When the (11-20) face of InGaAlAs3 [P3m1, trigonal] (6.2 Å slab) is calculated with PBE+D3(BJ), the electron affinity is 4.62 eV. We ran DFT-LDA on TiSnPt2S2Se6 [Cm] (remark: doubtful: it includes the strain energy of another functional's geometry) and found that its energy of formation is -0.56 eV per atom. When As substituting for Te (site 6 of 6) in Mo2SeTe3 [P3m1] (1 in 18) is calculated with rVV10, the substitution energy is 0.52 eV. When the (0001) face of Zr3N2 [R-3c, rhombohedral] (5.2 Å slab) is calculated with DFT (PBE), the calculated band gap is 0.00 eV. We ran DFT (PBEsol) on a neutral native Ga interstitial in InGa2P3 [P3m1, trigonal] (24-atom supercell, elemental reference states) (remark: doubtful) and found that its defect formation energy is 2.77 eV. We ran PET-MAD-S 1.6 (machine-learned potential) on the (010) surface of Pt2GeSi [Pmc21] (6.1 Å film) and found that its surface energy is 1.72 J/m². When the (010) face of brookite TiO2 [Pbca, orthorhombic] (9.3 Å slab) is calculated with hybrid DFT (HSE06), the ionization potential is 9.06 eV. Experiment gives TiO2 (anatase, I41/amd) an ionisation energy of 7.3 eV (valence band maximum relative to vacuum). We ran DFT (r2SCAN) on P substituting for Sn in alpha-Sn [Fd-3m] (1 in 32) (remark: doubtful) and found that its density of states within about 0.4 eV of the Fermi level is 0.128 states/eV per atom. When the (100) surface of HfZrAl6 [I4mm] (6.0 Å film) is calculated with DFT (PBEsol), the mean distance to the nearest neighbour is 2.815 Å, the distance between the film's outermost nuclei is 4.192 Å and the shortest distance between two atoms is 2.778 Å. When omega-Zr [P6/mmm] is calculated with DFT-LDA, the density of states within about 0.4 eV of the Fermi level is 1.065 states/eV per atom. When Hg substituting for Mg in Mg2Al5 [I4/mmm] (1 in 10) is calculated with MACE-MPA-0 (machine-learned potential), the substitution energy is 0.15 eV. When a Se-on-S substitution (next to 2 Mo and 1 Ti) in TiMo2ReS8 [Pmm2, orthorhombic] (1 of 16 replaced) is calculated with DFT (PBE), the density of states within about 0.4 eV of the Fermi level is 0.445 states/eV per atom.